{"formula": "gamma-magnesium silver antimonide", "xc": "r2SCAN+D4", "DOS within ~0.4 eV of EF [states/eV per atom]": 0.117}
{"formula": "monoclinic TaAu₄ intermetallic", "sg": "C2/m", "xc": "BEEF-vdW", "DOS within ~0.4 eV of EF [states/eV per atom]": 0.706}
{"formula": "orthorhombic Nb₃W₂ intermetallic", "sg": "Fmmm", "xc": "DFT (PBEsol)", "DOS within ~0.4 eV of EF [states/eV per atom]": 0.859, "ω_max(Γ) of the simulation cell [1/cm]": 248.0}
{"formula": "trigonal HgAsP", "sg": "P3m1", "xc": "DFT-LDA", "remark": "doubtful: it relaxed to a cell whose proportions differ from the given one's by over 8%", "DOS within ~0.4 eV of EF [states/eV per atom]": 0.204}
{"formula": "orthorhombic LaMn₂Ge₂N", "sg": "Cmmm", "case": "-2% biaxial strain in the (001) plane", "xc": "HSE03", "DOS within ~0.4 eV of EF [states/eV per atom]": 0.418, "max. atomic spin moment ms [μB]": 3.636, "E_strained − E_unstrained [meV per atom]": 6.909, "mean biaxial stress (tension positive) [GPa]": -3.257}
{"formula": "cubic PdAl₂ intermetallic", "sg": "Fm3̄m", "xc": "vdW-DF-cx", "DOS within ~0.4 eV of EF [states/eV per atom]": 0.399}
{"formula": "tetragonal Fe₂Rh₆AlGa₃ intermetallic", "sg": "I4mm", "xc": "DFT (PBEsol)", "DOS within ~0.4 eV of EF [states/eV per atom]": 0.564, "spin polarisation near the Fermi level [%]": -52.61, "arithmetic mean of the Voigt and Reuss shear moduli [GPa]": 83.97, "Hill-averaged Young's modulus [GPa]": 223.2, "ω_max(Γ) of the simulation cell [1/cm]": 323.0, "max. atomic spin moment ms [μB]": 3.181}
{"formula": "monoclinic SrCaY₂Au₄Zn₄", "sg": "C2/m", "xc": "DFT-LDA", "remark": "doubtful: the average over energy may be far from the value at the Fermi level itself, and can even change the other way", "DOS within ~0.4 eV of EF [states/eV per atom]": 0.623}
{"formula": "Ba2Zn2Al", "sg": "C2/m", "xc": "r2SCAN+SOC", "DOS within ~0.4 eV of EF [states/eV per atom]": 0.622}
{"formula": "tetragonal hafnium scandium titanium arsenide (Hf₃ScTi₄As₄)", "sg": "I4mm", "xc": "HSE06 hybrid DFT", "DOS within ~0.4 eV of EF [states/eV per atom]": 0.411}
{"formula": "monoclinic CrWCu₈ intermetallic", "sg": "P2/m", "xc": "HSE06 hybrid DFT", "DOS within ~0.4 eV of EF [states/eV per atom]": 0.385, "ω_max(Γ) of the simulation cell [1/cm]": 245.7}
{"formula": "orthorhombic AuZn intermetallic", "sg": "Pmma", "xc": "PBEsol+D3(BJ)", "remark": "doubtful", "DOS within ~0.4 eV of EF [states/eV per atom]": 0.229}
{"formula": "trigonal SnGe₇Pb₄", "sg": "P3m1", "xc": "WC", "remark": "doubtful", "DOS within ~0.4 eV of EF [states/eV per atom]": 0.264}
{"formula": "hexagonal tantalum niobium tin selenide (Ta₂NbSn₃Se₆)", "sg": "P6̄2m", "xc": "r2SCAN meta-GGA", "remark": "doubtful: the k-mesh, or the interpolation on it, may be too coarse", "DOS within ~0.4 eV of EF [states/eV per atom]": 0.401, "ΔH_mix relative to TaSnSe₂ (P6̄m2) and NbSnSe₂ (P6̄m2) [meV per atom]": -1.335}
{"formula": "ScCoIr2B2", "sg": "Cccm", "case": "+2% biaxial strain in the (010) plane", "xc": "PBEsol+SOC", "DOS within ~0.4 eV of EF [states/eV per atom]": 0.486}
{"formula": "tetragonal niobium aluminum gallium germanide (Nb₈AlGaGe₂)", "sg": "P422", "xc": "HSE06 hybrid DFT", "DOS within ~0.4 eV of EF [states/eV per atom]": 0.537}
{"formula": "monoclinic Ca₂Zn₂SiGe", "sg": "C2/m", "xc": "DFT (PBEsol)", "DOS within ~0.4 eV of EF [states/eV per atom]": 0.260, "arithmetic mean of the Voigt and Reuss shear moduli [GPa]": 44.31, "Hill-averaged Young's modulus [GPa]": 105.6, "ω_max(Γ) of the simulation cell [1/cm]": 327.4, "ΔH_mix relative to CaZnSi (P63/mmc) and CaZnGe (P63/mmc) [meV per atom]": 0.049, "ν (Hill average)": 0.192}
{"formula": "tetragonal nickel cobalt sulfide (NiCoS₂)", "sg": "P4̄m2", "xc": "r2SCAN+rVV10", "DOS within ~0.4 eV of EF [states/eV per atom]": 0.669, "max. atomic spin moment ms [μB]": 1.861}
{"formula": "Y6SbO12", "sg": "R-3", "xc": "HSE06 hybrid DFT", "DOS within ~0.4 eV of EF [states/eV per atom]": 0.438}
{"formula": "LaPt2ZnAg", "sg": "F222", "xc": "optPBE-vdW", "DOS within ~0.4 eV of EF [states/eV per atom]": 0.429, "ω_max(Γ) of the simulation cell [1/cm]": 172.8, "ΔH_mix relative to LaPt₂Zn₂ (I4/mmm) and LaPt₂Ag₂ (I4/mmm) [meV per atom]": 21.78}
{"formula": "rhombohedral Ni₂PtAg₃Bi₆ intermetallic", "sg": "R3̄", "case": "-1% biaxial strain in the (0001) plane", "xc": "r2SCAN meta-GGA", "DOS within ~0.4 eV of EF [states/eV per atom]": 0.362, "E_strained − E_unstrained [meV per atom]": 1.599, "mean biaxial stress (tension positive) [GPa]": -1.174}
{"formula": "AlAu2Cu9", "sg": "P-3m1", "xc": "r2SCAN meta-GGA", "DOS within ~0.4 eV of EF [states/eV per atom]": 0.296, "ω_max(Γ) of the simulation cell [1/cm]": 301.1, "ΔH_mix relative to AuCu₃ (Pm3̄m) and AlCu₃ (Pm3̄m) [meV per atom]": 19.56}
{"formula": "orthorhombic TaPd₂Zn intermetallic", "sg": "Fmmm", "xc": "r2SCAN meta-GGA", "DOS within ~0.4 eV of EF [states/eV per atom]": 0.735, "ω_max(Γ) of the simulation cell [1/cm]": 215.4}
{"formula": "InGaAl2SbAs3", "sg": "Cm", "xc": "OFR2", "DOS within ~0.4 eV of EF [states/eV per atom]": 0.415}